amorphous In$_{2}$O$_{3}$, O atom (bonded to 4 In; 3.86 Å from the defect) at interstitial H (charge -1; as a hydroxyl; nearest metals In at 2.6 Å, In at 2.7 Å, In at 2.7 Å, In at 2.9 Å and In at 2.9 Å) / HSE06 on r2SCAN geometries (remark: such values missed their lab check; a learned potential made the glass; metals trap two of the electrons, and in HSE06 such forms are almost never as stable as charge +1; includes a lasting rearrangement of the glass) / C_Q(¹⁷O): 1.51 MHz
amorphous GaZnO_x (Ga/Zn = 1/1), Ga atom (bonded to 4 O; 3.89 Å from the defect) at an O vacancy (charge +2; the missing O was bonded to 2 Ga and 1 Zn; nearest metals Ga at 1.8 Å, Zn at 2.5 Å, Ga at 2.6 Å, Ga at 2.7 Å and Ga at 3.4 Å) / DFT (r2SCAN) (remark: such values missed their lab check; a learned potential made the glass; includes a lasting rearrangement of the glass) / ⁷¹Ga C_Q: -19.3 MHz / η$_{Q}$: 0.53
lone Ti ad-atom on V(110) / DFT (PBEsol) (remark: the same calculation in r2SCAN+rVV10 missed its lab check on barriers) / activation energy for adatom hopping along the easiest direction: 0.105 eV / E$_{a}$ for hopping along the second-fastest diffusion direction: 0.143 eV
Sc-substituted polar orthorhombic HfO$_{2}$ with Sc on 12.5% of cation sites and 3.12% of the O sites vacant to compensate it, (001) epitaxial film, 0% biaxial strain, alloy modeled by one Hf$_{28}$Sc$_{4}$O$_{62}$ SQS / DFT (PBEsol) (remark: not checked against measurements) / lattice parameter a: 5.202 angstrom / lattice parameter b: 5.027 angstrom / unit-cell edge c: 5.053 angstrom